First-principles data

formula; space group; theory; magnetic moment [μB/atom]
gallium phosphate (GaPO₄); C2, monoclinic; DFT-r2SCAN; 0.00
Ba1 Mg1 N3 Ta1; I4mm, tetragonal; DFT-r2SCAN; 0.00